DFT results

Ba$_{2}$Cd$_{2}$O$_{16}$SSe$_{3}$ (P1) / PBEsol / volume: 14.2 Å³ per atom
lanthanum gold gallium silicide (La$_{2}$Au$_{4}$GaSi$_{3}$) (C222), In$_{\mathrm{Si}}$ defect (4-fold site), 1 in 9 / HSE06 / density of states within about 0.4 eV of the Fermi level: 0.274 states/eV per atom
Zn3Mo2O9 (P21/m) / HSE06 (remark: doubtful: it includes the strain energy of another functional's geometry) / formation energy: -1.79 eV per atom
magnesium rhodium silicide (MgRh$_{2}$Si) (P4/mmm) / mBEEF / density of states within about 0.4 eV of the Fermi level: 0.341 states/eV per atom